First-principles data

According to DFT-PBE, MnFeNi (space group No. 8) (under uniaxial strain of +1.5% in the [010] direction) has a d_max from Fe to its first coordination shell of 2.539 Å and a mean strain normal to the load axis of -0.284 %.
At the DFT-PBEsol level, FeSb2S4 (space group Pnma) (at 3 GPa) (remark: doubtful) shows a d_max from Fe to its first coordination shell of 2.312 Å and a relative change in volume ΔV/V0 of -4.252 %.
According to DFT-PBE, Mo2Fe (space group Fmmm) (+3% uniaxial strain along [001]) has a d_max from Fe to its first coordination shell of 3.118 Å and a mean strain normal to the load axis of -0.781 %.
At the DFT (LDA) level, Fe5Ni3 (space group No. 65) (under biaxial strain of -2.4% in the (100) plane) shows a d_max from Fe to its first coordination shell of 2.493 Å and a lattice strain Δd/d0 of the (100) planes of 1.484 %.
At the DFT-PBEsol level, MgFeF4 (space group No. 65) (under uniaxial strain of -0.75% in the [001] direction) shows a d_max from Fe to its first coordination shell of 2.084 Å and a mean strain normal to the load axis of 0.254 %.
At the DFT-PBEsol level, FeB (space group Pnma) (-1% uniaxial strain along [001]) shows a d_max from Fe to its first coordination shell of 2.125 Å and a mean strain normal to the load axis of 0.310 %.
At the DFT-PBE level, Fe2Ga3Al3 (space group P2/m) (+1.5% biaxial strain in the (001) plane) shows a d_max from Fe to its first coordination shell of 2.784 Å and a lattice strain Δd/d0 of the (001) planes of -1.024 %.
According to DFT-PBE, Fe3Co2Ni7 (space group Pmmm) (-3% biaxial strain in the (001) plane) has a d_max from Fe to its first coordination shell of 2.530 Å and a lattice strain Δd/d0 of the (001) planes of 3.474 %.
According to DFT-PBEsol, FeCoB2 (space group No. 11) (under biaxial strain of -1.2% in the (010) plane) has a d_max from Fe to its first coordination shell of 2.108 Å and a lattice strain Δd/d0 of the (010) planes of 1.319 %.
According to DFT-PBE, MnFePdNi5 (space group No. 38) has a d_max from Fe to its first coordination shell of 2.664 Å.
At the DFT-PBE level, MnFe2Pd2Ni7 (space group No. 25) (under uniaxial strain of -0.8% in the [010] direction) shows a d_max from Fe to its first coordination shell of 2.617 Å and a mean strain normal to the load axis of 0.298 %.
At the DFT-PBEsol level, FeGe2 (space group Fmmm) (+1% biaxial strain in the (110) plane) shows a d_max from Fe to its first coordination shell of 2.537 Å and a lattice strain Δd/d0 of the (110) planes of -0.552 %.